At the PBE0-D3(BJ) level, the gas-phase reaction Hf(OEt)4 + HF → HfF(OEt)3 + EtOH (remark: not checked against measurements) shows a reaction enthalpy at 298 K of -46.6 kJ/mol and a reaction entropy at 298 K and 1 bar of 17 J/(mol K).
According to ωB97M(2)//PBE0-D3(BJ), the gas-phase reaction SiH3(vinyl) → SiH2 + C2H4 (remark: not checked against measurements) has a reaction enthalpy at 298 K of 229.2 kJ/mol.
According to rev-vdW-DF2//PBE0-D3(BJ), the gas-phase reaction cyclo[C(CHCH3)CHCHCHCH] → cyclo[C(CCH2)CHCHCHCH] + H2 (remark: not checked against measurements) has a reaction enthalpy at 298 K of 154.4 kJ/mol.
According to r2SCAN-D4//PBE0-D3(BJ), the gas-phase reaction MoH(NMe2)3 → Mo(NMe2)2 + HNMe2 (remark: not checked against measurements; a ground state's spin is unsure) has a reaction enthalpy at 298 K of 182.0 kJ/mol.
According to PBE0-D3(BJ), the gas-phase reaction GaH3 + NH3 → GaH2(NH2) + H2 (remark: not checked against measurements) has a reaction enthalpy at 298 K of -36.8 kJ/mol and a reaction entropy at 298 K and 1 bar of -16 J/(mol K).
According to ωB97M-V//PBE0-D3(BJ), the gas-phase reaction Si(NCO)4 + HF → SiF(NCO)3 + HNCO (remark: not checked against measurements) has a reaction enthalpy at 298 K of -51.5 kJ/mol, a Gibbs energy of reaction at 298 K and 1 bar of -63 kJ/mol, a Gibbs energy of reaction at 500 K and 1 bar of -72 kJ/mol and a Gibbs energy of reaction at 700 K and 1 bar of -81 kJ/mol.
According to ωB97M(2)//PBE0-D3(BJ), the gas-phase reaction cyclo[CH2CH2CH2CHCH] → cyclo[CH2CH2CHCHCH] + H (remark: not checked against measurements) has a reaction enthalpy at 298 K of 353.6 kJ/mol.
According to CCSD(T)//PBE0-D3(BJ), the gas-phase reaction GaMe2(OiPr) + HF → GaMeF(OiPr) + CH4 has a reaction enthalpy at 298 K of -101.7 kJ/mol.
According to r2SCAN-D4//PBE0-D3(BJ), the gas-phase reaction HCOOH → H2O + CO (remark: not checked against measurements) has a reaction enthalpy at 298 K of 65.4 kJ/mol.
According to ωB97M-V//PBE0-D3(BJ), the gas-phase reaction Y(EtCp)3 + H2O → Y(EtCp)2(OH) + EtCpH (remark: not checked against measurements) has a reaction enthalpy at 298 K of 17.2 kJ/mol, a Gibbs energy of reaction at 298 K and 1 bar of 1 kJ/mol, a Gibbs energy of reaction at 500 K and 1 bar of -11 kJ/mol and a Gibbs energy of reaction at 700 K and 1 bar of -22 kJ/mol.
At the ωB97M(2)//PBE0-D3(BJ) level, the gas-phase reaction Al(CH3O)(CH3)2 → AlH(CH3)2 + HCHO (remark: the same calculation in ωB97M-V missed its lab check) shows a reaction enthalpy at 298 K of 223.0 kJ/mol.
At the optB88-vdW//PBE0-D3(BJ) level, the gas-phase reaction CH3N(CH3)CHCH2 → CH3N(CH2)CHCH2 + H (remark: not checked against measurements) shows a reaction enthalpy at 298 K of 363.6 kJ/mol.
According to ωB97M-V//ωB97X-D3(BJ), the vapor-phase oxidative addition (OA) step Pt(PF<sub>3</sub>)<sub>3</sub> + Si<sub>2</sub>H<sub>6</sub> → Pt(SiH<sub>3</sub>)<sub>2</sub>(PF<sub>3</sub>)<sub>3</sub> (remark: this method missed its lab check on transition metals' reaction enthalpies; the path may end in a higher isomer of the product) has a reaction enthalpy at 298 K of -98.1 kJ/mol, a Gibbs energy of reaction at 100 °C and 1 bar of -26.1 kJ/mol, a Gibbs energy of reaction at 200 °C and 1 bar of -6.5 kJ/mol, a Gibbs energy of reaction at 300 °C and 1 bar of 13.0 kJ/mol and a Gibbs energy of reaction at 400 °C and 1 bar of 32.4 kJ/mol.
At the CCSD(T)//PBE0-D3(BJ) level, the gas-phase reaction Ga(NEtMe) → GaH + MeN=CHMe (remark: not checked against measurements) shows a reaction enthalpy at 298 K of 157.7 kJ/mol.
According to r2SCAN-D4//PBE0-D3(BJ), the gas-phase reaction Al(N(CH3)2)2(EtCp) → Al(cyclo[C(CH2)CHCHCHCH])(N(CH3)2)2 + CH3 (remark: not checked against measurements) has a reaction enthalpy at 298 K of 280.2 kJ/mol.
At the r2SCAN-D4//ωB97X-D3(BJ) level, the homogeneous gas reaction in which WCl<sub>6</sub> and Al(CH<sub>3</sub>)<sub>3</sub> swap ligands to yield W(CH<sub>3</sub>)Cl<sub>5</sub> and Al(CH<sub>3</sub>)<sub>2</sub>Cl (remark: not checked against measurements) shows a reaction enthalpy at 298 K of -43.4 kJ/mol.
According to ωB97M-V//ωB97X-D3(BJ), the gas-phase oxidative addition Rh(acac)(cod) + NH3 → RhH(acac)(NH2)(cod) (acac: acetylacetonate, cod: 1,5-cyclooctadiene) (remark: this method missed its lab check on transition metals' reaction enthalpies; a species has a lower, rearranged form) has a reaction enthalpy at 298 K of 116.8 kJ/mol, a Gibbs energy of reaction at 100 °C and 1 bar of 171.6 kJ/mol, a Gibbs energy of reaction at 200 °C and 1 bar of 186.3 kJ/mol, a Gibbs energy of reaction at 300 °C and 1 bar of 200.9 kJ/mol and a Gibbs energy of reaction at 400 °C and 1 bar of 215.3 kJ/mol.
According to rev-vdW-DF2//PBE0-D3(BJ), the gas-phase reaction WCl5 → WCl4 + Cl (remark: spin-orbit coupling is treated only roughly) has a reaction enthalpy at 298 K of 302.4 kJ/mol.
At the ωB97M-V//PBE0-D3(BJ) in PySCF level, the gas-phase reaction CoBr2 + H2 → CoHBr + HBr (remark: not checked against measurements) shows a reaction enthalpy at 298 K of 152.5 kJ/mol.
At the ωB97M(2)//PBE0-D3(BJ) level, the gas-phase reaction SiF3CH3 → CH3 + SiF3 shows a reaction enthalpy at 298 K of 431.2 kJ/mol.
According to ωB97M(2)//PBE0-D3(BJ), the gas-phase reaction Ge(OtBu)4 + H2S → Ge(OtBu)3(SH) + tBuOH (remark: not checked against measurements) has a reaction enthalpy at 298 K of 7.6 kJ/mol.
According to PBE0-D3(BJ), the gas-phase reaction Al(CH3CH(CH2)CH3)2F → Al(CH3CH(CH2)CH3)(CH3CHCH2)F + CH3 (remark: not checked against measurements) has a reaction enthalpy at 298 K of 312.3 kJ/mol and a reaction entropy at 298 K and 1 bar of 169 J/(mol K).
At the r2SCAN-D4//PBE0-D3(BJ) level, the gas-phase reaction YI3 + H2O → YI2(OH) + HI (remark: not checked against measurements) shows a reaction enthalpy at 298 K of 24.4 kJ/mol.
According to CCSD(T)//ωB97X-D3(BJ), H + RuF5 → HF + RuF4 (abstraction, gas phase) (remark: the same calculation in ωB97M-V missed its lab check on transition metals' reaction enthalpies) has a reaction enthalpy at 298 K of -334.6 kJ/mol.
According to CCSD(T)//PBE0-D3(BJ), the gas-phase reaction AlCl2(NiPr2) → AlHCl2 + iPrN=CMe2 (remark: not checked against measurements) has a reaction enthalpy at 298 K of 155.3 kJ/mol.
At the PBE0-D3(BJ)//ωB97X-D3(BJ) level, the homogeneous gas-phase protolytic reaction between IrF<sub>6</sub> and CH<sub>3</sub>OH producing Ir(CH<sub>3</sub>O)F<sub>5</sub> and HF (remark: the same calculation in ωB97M-V missed its lab check on transition metals' reaction enthalpies; strong spin-orbit coupling is left out) shows a reaction enthalpy at 298 K of -65.5 kJ/mol.
At the PBE0-D3(BJ) level, the gas-phase reaction Li(NEt2) → Li(NHEt) + C2H4 (remark: not checked against measurements) shows a reaction enthalpy at 298 K of 100.9 kJ/mol and a reaction entropy at 298 K and 1 bar of 164 J/(mol K).
According to ωB97M-V//PBE0-D3(BJ), the gas-phase reaction Mo(OiPr)4 → Mo(OH)(OiPr)3 + propene (remark: not checked against measurements; a ground state's spin is unsure) has a reaction enthalpy at 298 K of 71.5 kJ/mol, a Gibbs energy of reaction at 298 K and 1 bar of 17 kJ/mol, a Gibbs energy of reaction at 500 K and 1 bar of -23 kJ/mol and a Gibbs energy of reaction at 700 K and 1 bar of -63 kJ/mol.
At the PBE0-D3(BJ)//ωB97X-D3(BJ) level, the gas-phase protolysis Pt(MeCp)(CH3)3 + H2O2 → Pt(MeCp)(CH3)2(OOH) + CH4 (remark: the same calculation in ωB97M-V missed its lab check on transition metals' reaction enthalpies) shows a reaction enthalpy at 298 K of -4.6 kJ/mol.
According to r2SCAN-D4//PBE0-D3(BJ), the gas-phase reaction P(OEt)3 + H2O → P(OH)(OEt)2 + EtOH (remark: not checked against measurements) has a reaction enthalpy at 298 K of 8.8 kJ/mol.
At the ωB97M-V//ωB97X-D3(BJ) level, the gas-phase oxidative addition Rh(C2H4)(acac) + NH3 → RhH(C2H4)(acac)(NH2) (acac: acetylacetonate) (remark: this method missed its lab check on transition metals' reaction enthalpies) shows a reaction enthalpy at 298 K of -16.2 kJ/mol, a Gibbs energy of reaction at 100 °C and 1 bar of 40.8 kJ/mol, a Gibbs energy of reaction at 200 °C and 1 bar of 56.0 kJ/mol, a Gibbs energy of reaction at 300 °C and 1 bar of 71.0 kJ/mol and a Gibbs energy of reaction at 400 °C and 1 bar of 85.9 kJ/mol.
At the optB88-vdW//PBE0-D3(BJ) level, the gas-phase reaction Al(CH3CH(CH2)CH3)2(dmap) → Al(dmap) + CH3CH(CH3)CH2CH2CH(CH3)CH3 (dmap: 1-dimethylamino-2-propoxide) (remark: not checked against measurements) shows a reaction enthalpy at 298 K of 134.4 kJ/mol.